| Crystal | Symmetry | Method | Volume-specific absorption cross-section σ_abs/V of a small sphere in H₂O (400–700 nm) [μm²/μm³] | Volume-specific absorption cross-section σ_abs/V of a small sphere in H₂O (700–1350 nm) [μm²/μm³] |
|---|---|---|---|---|
| AgPd2Te4 | P2/m | r²SCAN+rVV10 | 23 | 4.1 |
| Hf2Zn3Ga3 | Pmmm | DFT-r2SCAN | 9.2 | 6.7 |
| Ca2Pt3ZnGa4 | P-4m2 | DFT-r2SCAN | 28 | 3.9 |
| Y2SiAs | Cmcm | DFT-r2SCAN | 11 | 6.1 |
| LaAg2SnSe4 | P2/m | r²SCAN+rVV10 | 8.2 | 5.8 |
| Ca3Ag2Sn4 | C2/m | DFT-r2SCAN | 12 | 7.0 |
| La5Al2 | Ibam | DFT-r2SCAN | 15 | 4.3 |
| CaGa2Al | Cmcm | DFT-r2SCAN | 9.8 | 4.3 |
| MnRuP | P-62m | DFT-r2SCAN | 9.1 | 4.3 |
| Ni3Al15Ge4 | Im-3m | DFT-r2SCAN | 8.0 | 2.4 |
| CaAl2Ge2 | P-3m1 | DFT-r2SCAN | 4.3 | 0.46 |
| Fe2RhSi | F-43m | DFT-r2SCAN | 14 | 4.2 |
| Pd2IrSe2 | Ibam | DFT-r2SCAN | 15 | 4.8 |
| Sc4Ir2Al | R-3m | DFT-r2SCAN | 14 | 7.0 |
| Mg6PdAg2 | P-3m1 | DFT-r2SCAN | 13 | 4.1 |
| Fe5B2 | Cmmm | DFT-r2SCAN | 14 | 5.0 |
| Mg2AgIn | P4/mmm | DFT-r2SCAN | 8.7 | 2.3 |
| MgHfSb | P4/nmm | DFT-r2SCAN | 7.5 | 2.7 |
| La2Pd4AgAl3 | P-4m2 | DFT-r2SCAN | 28 | 5.0 |
| Ti3GeN2 | P63/mmc | DFT-r2SCAN | 20 | 2.8 |
| B33 ZrNi | Cmcm | DFT-r2SCAN | 13 | 4.9 |
| WRh2Zn | P4/mmm | DFT-r2SCAN | 11 | 4.7 |
| Pd2PtGe2 | Cmc21 | DFT-r2SCAN | 18 | 4.7 |
| ScHfGe | P4/nmm | DFT-r2SCAN | 15 | 5.8 |
| V3RhN | Pm-3m | DFT-r2SCAN | 11 | 3.6 |
| CaIn | Pm-3m | DFT-r2SCAN | 24 | 6.0 |
| Sr2Pd3Au4 | Fmmm | DFT-r2SCAN | 20 | 4.6 |
| Nb2PdCu | P4/mmm | DFT-r2SCAN | 16 | 3.7 |
| VRh2Cu | Pmmn | DFT-r2SCAN | 6.6 | 2.5 |
| Y2Rh3IrSi4 | P-4m2 | DFT-r2SCAN | 20 | 6.9 |
| Sc3MgCu8 | P3m1 | DFT-r2SCAN | 20 | 4.7 |
| NbVPd2 | P4/mmm | DFT-r2SCAN | 14 | 4.0 |